Formula & Space group & System & Theory & Remark & Substitutional energy [eV] \\
\hline
Zn2HfO4 & Imma & Zn-site Sb (4-fold site), substituted fraction x = 1/8 & LDA & doubtful: it includes the strain energy of another functional's geometry & 3.60 \\
Pt2Al3 & P-3m1 & Pt-site Na, substituted fraction x = 1/18 & LDA & doubtful: it includes the strain energy of another functional's geometry & 4.20 \\
Mo4S2Se3Te3 & P1 & Te-site As (site 3 of 3), substituted fraction x = 1/6 & MS-B86bl & doubtful: it includes the strain energy of another functional's geometry & 0.86 \\
Rh3NiAl4 & P4/mmm & Co substituting for Rh (14-fold site), 1 in 12 & r2SCAN+rVV10 & - & 1.38 \\
AgSe2O5 & P-1 & Ag-site Zn, substituted fraction x = 1/4 & LDA & doubtful: it includes the strain energy of another functional's geometry & -2.64 \\
Zn3Mo2O9 & P21/m & O-site P (site 5 of 7), substituted fraction x = 1/36 & r²SCAN & - & 5.20 \\
Sc7Te & Cmcm & Se substituting for Te, 1 in 4 & PET-OMat-S (machine-learned potential) & - & -0.68 \\
TaTi3Si2Ge2 & Pmm2 & Ta-site Nb, substituted fraction x = 1/4 & HSE06 & doubtful: it includes the strain energy of another functional's geometry & -0.31 \\
In3GaSe4 & Pmm2 & Ga-site Hg, substituted fraction x = 1/4 & rev-vdW-DF2 & doubtful & 1.17 \\
NaAg3S2 & Fd-3m & Ag-site Cu, substituted fraction x = 1/12 & r²SCAN & - & -0.10 \\
Cu2CdSnTe4 & I-42m & Cd-site Zn, substituted fraction x = 1/4 & SCAN+rVV10 & doubtful: it includes the strain energy of another functional's geometry & 0.05 \\
GaAl3PAs3 & Pmm2 & Ga-site In, substituted fraction x = 1/4 & PBEsol & - & 0.31 \\